Calculated properties

[r²SCAN+SOC] SrIrZn2 (space group No. 160), La_Sr center, 1 in every 8 substituted (remark: doubtful: it includes the strain energy of another functional's geometry): substitution energy = -0.64 eV
[PBEsol] Mo2Sb3 (space group No. 12): near-Fermi-level density of states (DOS, window half-width ≈ 0.4 eV) = 0.487 states/eV per atom
[LDA] Co3Pd2Ni3 (space group No. 156), Ag_Ni center (site 3 of 3), 16.7% Ag-doped: near-Fermi-level density of states (DOS, window half-width ≈ 0.4 eV) = 1.257 states/eV per atom, degree of spin polarisation around EF = -63.92 %, total magnetic moment per cell = 14.45 Bohr magnetons, highest spin magnetic moment among all atomic sites = 1.758 Bohr magnetons
[r²SCAN+SOC] ScTiSnN (space group No. 164), neutral V_Sc center, supercell of 32 atoms: near-Fermi-level density of states (DOS, window half-width ≈ 0.4 eV) = 0.540 states/eV per atom
[HSE06] WTiSiC3 (11-20) surface (space group No. 156), thickness t = 9.5 Å: near-Fermi-level density of states (DOS, window half-width ≈ 0.2 eV) = 0.167 states/eV per atom
[PET-MAD-S 1.6 (machine-learned potential)] Sn4SbP2 (space group R-3m), In substituting for Sn (6-fold site), 1 in 16: substitution energy = -0.24 eV
[PET-MAD-S 1.6 (machine-learned potential)] Ca2Pd6Sb (space group No. 12): formation energy from the elements = -0.64 eV per atom
[BEEF-vdW] WSnS2Se2, Te substituting for Se (2-fold site) in a sheet, 25% Te: near-Fermi-level density of states (DOS, window half-width ≈ 0.4 eV) = 0.412 states/eV per atom
[r2SCAN] HfPtSi (space group Pnma), Cu substituting for Si, 1 in 8: substitution energy = 1.75 eV
[HSE06] AgHg2AlS4 (space group No. 121), In_Hg center, 1 in every 8 substituted (remark: doubtful: it includes the strain energy of another functional's geometry): substitution energy = 0.06 eV
[PBEsol] LaNi6Si4 (space group No. 187), In_Si center (9-fold site), 1 in every 12 substituted: near-Fermi-level density of states (DOS, window half-width ≈ 0.4 eV) = 0.565 states/eV per atom
[PET-MAD-S 1.6 (machine-learned potential)] CaYSn2 (space group No. 123): elastic modulus C44 = 24.69 GPa, Poisson's ratio (Voigt–Reuss–Hill average) = 0.293
[HSE06] Al2S3 (space group No. 109): cell parameter a = 6.744 Å, lattice parameter c = 10.63 Å
[MACE-MPA-0 (machine-learned potential)] HfLiAu3Hg (space group No. 8): shear modulus (VRH average) = 22.84 GPa, Hill-averaged Young's modulus = 62.44 GPa, largest normal-mode wavenumber at the simulation cell's Brillouin-zone center = 352.4 cm-1, Poisson's ratio (Voigt–Reuss–Hill average) = 0.367, polycrystalline longitudinal sound velocity = 2.738 km/s, transverse acoustic velocity vT in polycrystalline form = 1.255 km/s
[LDA] In3GaAl2N6 (space group R3), neutral Al-on-In antisite, 24-atom cell, from the pure elements (remark: doubtful: it includes the strain energy of another functional's geometry): formation energy = -3.22 eV
[PET-OMat-S (machine-learned potential)] Mo3W5N8 (space group No. 12): transverse acoustic velocity vT in polycrystalline form = 3.911 km/s, θD from the mean sound velocity = 597.5 K
[TM] HfNi2Si2 (space group No. 139), Ge_Ni center, 1 in every 10 substituted (remark: doubtful: it includes the strain energy of another functional's geometry): substitution energy = 1.99 eV
[PBEsol] La2YPt2 (space group P4/mbm): near-Fermi-level density of states (DOS, window half-width ≈ 0.4 eV) = 0.931 states/eV per atom
[SevenNet-0 (machine-learned potential)] Nb4Pt (space group No. 12): K0 = 173 GPa
[r2SCAN] TiPt8, (100)-oriented film, thickness ≈ 8 Å, Ni substituted for the outermost Pt: near-Fermi-level density of states (DOS, window half-width ≈ 0.2 eV) = 0.693 states/eV per atom, degree of spin polarisation around EF = -9.26 %, highest spin magnetic moment among all atomic sites = 1.141 Bohr magnetons
[r2SCAN] Au2InSn (space group Pmmn), (100) surface, 4.2 Å film (remark: doubtful): work function φ = 4.23 eV
[PBEsol+D3(BJ)] Hg3Zn3SeTe5 (space group No. 6), Cu_Hg center (site 3 of 3), 1 in every 6 substituted: calculated gap between the highest occupied and lowest unoccupied levels = 0.000 eV
[r2SCAN] Ge4Si3 (space group Imm2): cell parameter a = 3.939 Å, lattice parameter b = 3.939 Å, lattice parameter c = 38.88 Å
[LDA] Y2Pt4InGa3 (space group No. 115), neutral V_Pt center (site 3 of 3), supercell of 30 atoms: near-Fermi-level density of states (DOS, window half-width ≈ 0.4 eV) = 0.512 states/eV per atom